DFT results

According to PET-OMAD-S (machine-learned potential), ordered Sn<sub>0.3</sub>Ge<sub>0.3</sub>Si<sub>0.4</sub> (No. 44) (+3.6% biaxial strain in the (100) plane) has an energy relative to the unstrained cell of 23.56 meV/atom and a mean in-plane stress, positive in tension of 4.097 GPa.
At the r2SCAN level, PbSnSbCl (No. 160) (-1% biaxial strain in the (0001) plane) shows an energy relative to the unstrained cell of 1.005 meV/atom and a mean in-plane stress, positive in tension of -0.505 GPa.
At the PBE level, Mg<sub>14</sub>AlSb (No. 187) (-1.2% biaxial strain in the (10-10) plane) (remark: doubtful) shows an energy relative to the unstrained cell of 1.389 meV/atom.
According to PBE, ordered KSnAs<sub>0.5</sub>Sb<sub>0.5</sub> (No. 156) (+2% uniaxial strain along [1-100]) has an energy relative to the unstrained cell of 1.602 meV/atom and a uniaxial stress, positive in tension of 0.734 GPa.
According to PET-OMAD-S (machine-learned potential), Ba<sub>2</sub>LaTaO<sub>6</sub> (No. 148) (+4.5% biaxial strain in the (0001) plane, other dimensions held) has an energy relative to the unstrained cell of 50.88 meV/atom and a mean in-plane stress, positive in tension of 9.975 GPa.
According to Tersoff (force field), hexagonal-diamond Ge (-0.8% biaxial strain in the (10-10) plane) has an energy relative to the unstrained cell of 1.615 meV/atom and a mean in-plane stress, positive in tension of -1.450 GPa.
According to PBE, CsSrBr<sub>3</sub> (No. 62) (+3% biaxial strain in the (001) plane, other dimensions held) has an energy relative to the unstrained cell of 7.735 meV/atom and a mean in-plane stress, positive in tension of 0.965 GPa.
At the PBEsol level, HfSnO<sub>4</sub> (No. 65) (+1.2% uniaxial strain along [001]) shows an energy relative to the unstrained cell of 1.790 meV/atom and a uniaxial stress, positive in tension of 3.999 GPa.
At the CHGNet 0.3.0 (machine-learned potential) level, SnGe<sub>2</sub>Se<sub>2</sub>Te (No. 156) (+1.5% uniaxial strain along [11-20]) shows an energy relative to the unstrained cell of -0.275 meV/atom and a uniaxial stress, positive in tension of 0.002 GPa.
According to MACE-MPA-0 (machine-learned potential), a sheet of PdTe2 (-2% biaxial strain in its plane) has an energy relative to the unstrained cell of 6.187 meV/atom and a mean in-plane stress, positive in tension of -0.784 N/m.
At the MACE-MPA-0 (machine-learned potential) level, InGa<sub>2</sub>P<sub>3</sub> (No. 119) (-1.2% uniaxial strain along [100]) shows an energy relative to the unstrained cell of 1.074 meV/atom and a uniaxial stress, positive in tension of -1.263 GPa.
At the PBE level, TiNbGeSi<sub>3</sub> (No. 5) (+0.5% uniaxial strain along [100]) (remark: doubtful: it includes the strain energy of another functional's geometry) shows an energy relative to the unstrained cell of -1.208 meV/atom.
At the GFN1-xTB (tight binding) level, ordered Sn<sub>0.125</sub>Si<sub>0.875</sub> (No. 38) (+2% biaxial strain in the (001) plane, other dimensions held) shows an energy relative to the unstrained cell of 9.483 meV/atom and a mean in-plane stress, positive in tension of 3.087 GPa.
According to r2SCAN, Na<sub>2</sub>HCl (No. 166) (-0.8% biaxial strain in the (0001) plane) has an energy relative to the unstrained cell of 0.805 meV/atom and a mean in-plane stress, positive in tension of -0.446 GPa.
At the MACE-MPA-0 (machine-learned potential) level, CaAg2GeO4 (I-42m) (+0.8% uniaxial strain along [100]) shows an energy relative to the unstrained cell of 0.126 meV/atom and a uniaxial stress, positive in tension of 0.316 GPa.
At the PBE level, MgZn<sub>5</sub>O<sub>6</sub> (No. 156) (+2% biaxial strain in the (0001) plane) shows an energy relative to the unstrained cell of 6.106 meV/atom and a mean in-plane stress, positive in tension of 3.917 GPa.